DFT results

RbLaMg7As6 (rubidium lanthanum magnesium arsenide) (R3) by r²SCAN -> mass per unit volume 3.83 g/cm^3, E_hull (compound itself excluded from the hull) 47 meV per atom, cohesive energy 3.16 eV/atom